Calculated properties

compound	symmetry	system	theory	remark	result
InGaZnO4	P2/m	point defect P(O), cation-ordered cell, O site with 3 In + 1 Zn neighbours and average bond length 2.12 Å, M = 1 μB at charge +6, M = 0 μB at charge +5	DD-r2SCAN	it has rearranged away from the named sites; one charge is never the lowest (negative U); an unsure charge correction; such values missed their lab check	emission width at 0 K (electron capture at charge +6) 0.42 eV
C	Fd-3m	point defect As(C), μ_tot(q = +1) = 0 μB, μ_tot(q = 0) = 1 μB	DD-r2SCAN	such values missed their lab check	emission width at 0 K (electron capture at charge +1) 0.12 eV; emission width at 0 K (hole capture at charge 0) 0.27 eV
monoclinic HfO2	P21/c	Co on Hf's site, net spin 4 μB at charge -1 and 3 μB at charge -2	HISS	such values missed their lab check	emission width at 0 K (electron capture at charge -1) 0.57 eV
diamond cubic Si	Fd-3m	Mg on Si's site, net spin 2 μB at charge 0 and 1 μB at charge -1	DD-r2SCAN	the spin is unsure; such values missed their lab check	emission width at 0 K (hole capture at charge -1) 0.10 eV